DFT results

When Al3 Na1 (space group Cmcm, No. 63) is calculated with r2SCAN, the shear modulus is 23.2 GPa and the E-modulus is 60.2 GPa.

We ran r²SCAN+rVV10 on As1 F1 O2 (space group Cc, No. 9) and found that its shear modulus is 71 GPa and its E-modulus is 155 GPa.

We ran r2SCAN on Gd8 O32 Re1 Ta7 (space group C2, No. 5) and found that its shear modulus is 74 GPa and its E-modulus is 194 GPa.

When Au1 Ba2 Cu4 La1 (space group R3̄m, No. 166) is calculated with r2SCAN, the shear modulus is 15 GPa and the E-modulus is 39 GPa.

When NaHg11Zn5RuO18 (space group P1) is calculated with r2SCAN, the shear modulus is 14 GPa and the E-modulus is 38 GPa.

We ran r2SCAN on Y3Ir3Si (space group C2/m) and found that its shear modulus is 40 GPa and its E-modulus is 107 GPa.

We ran r2SCAN on Al1 Li3 O4 Sr1 (space group P1̄, No. 2) and found that its shear modulus is 56 GPa and its E-modulus is 140 GPa.

We ran r²SCAN+rVV10 on Hg1 Se1 Te1 W7 (space group P4/nmm, No. 129) and found that its shear modulus is 43 GPa and its E-modulus is 110 GPa.

We ran r2SCAN on NiTi7O16 (space group P21/m) and found that its shear modulus is 65 GPa and its E-modulus is 176 GPa.

When Sc3TaC3 (space group I4132) is calculated with r²SCAN+rVV10, the shear modulus is 119 GPa and the E-modulus is 283 GPa.

We ran r2SCAN on Cs2 O18 Rb3 Ti8 (space group Pm, No. 6) and found that its shear modulus is 35 GPa and its E-modulus is 92 GPa.

When ordered W₃Ge₀.₅Si₀.₅ (space group Pmma, No. 51) is calculated with r2SCAN, the shear modulus is 168 GPa and the E-modulus is 419 GPa.